Computed values

1. diffusion of Hf along the Σ11 (113)[1-10] symmetric tilt GB in fcc Ir: RPBE (remark: the same calculation in r2SCAN missed its lab check) migration barrier of the pair of substitutional Hf and a vacancy on Ir sites (along [1-10]) 1.96 eV, migration barrier of the pair of substitutional Hf and a vacancy on Ir sites (along [33-2]) 2.82 eV